First-principles data

| compound | system | functional | remark | quadrupole coupling C_Q of ⁷¹Ga [MHz] |
|---|---|---|---|---|
| amorphous InGaZnO<sub>4</sub> (a-InGaZnO<sub>4</sub>) | Ga atom (bonded to 4 O; 3.27 Å from the defect) at interstitial H (charge +1; as a hydroxyl; nearest metals Ga at 2.5 Å, In at 2.6 Å, In at 2.8 Å, Zn at 2.8 Å and Ga at 2.8 Å) | HSE06 on r²SCAN geometries | such values missed their lab check; a learned potential made the glass | -13.4 |